| formula | system | method | germanium–silicon separation along the bond to the leaving group [Å] | absolute value of the imaginary frequency [1/cm] | Ge-O distance (forming bond) [Å] | angle of the bond being formed to the leaving-group bond [°] |
|---|---|---|---|---|---|---|
| TS1 structure on the aqueous-phase pathway for Ge–Si scission of Ge(OH)3-SiH3 (a molecular model of SiGe) by the NH2O⁻ anion | 3 further explicit waters, etchant at 1 mol/L, associative path; at this point: Ge-O forms | B3LYP-D4/C-PCM | 2.372 | 40 | 2.538 | 72 |